* hydroxylated monoclinic ZrO2(-111), with 4.5 bridging OH per nm², Hf atom (in C6H17HfN2O; bonded to 2 N and O, and to 2 O of the surface) of the adsorbed product of the step O-Hf(NEtMe)3* + H2O → O-Hf(NEtMe)2(OH)* + HNEtMe (earlier: Hf(NEtMe)4 binds at O-H and loses NEtMe as HNEtMe), coverage 0.75 per nm²: r²SCAN+rVV10 (remark: the product may have lower forms) shortest Hf–N bond length 2.06 angstrom, max. Hf-N bond distance 2.16 angstrom, d(Hf–O) 2.10 angstrom, min. Hf-O bond length (to surface) 1.90 angstrom, longest Hf–O bond length to the surface 2.18 angstrom, perpendicular height above the outermost heavy atom of the adsorbate-free substrate 1.1 angstrom
* bare Pd(111) slab, Hf atom (bonded to 3 N and 5 C) of intact adsorbed HfCp(NMe2)3, θ = 0.95 nm⁻²: r²SCAN+rVV10 shortest Hf–N bond length 2.15 angstrom, max. Hf-N bond distance 2.17 angstrom, shortest Hf–C bond length 2.58 angstrom, max. Hf-C bond distance 2.63 angstrom, perpendicular height above the outermost heavy atom of the adsorbate-free substrate 2.8 angstrom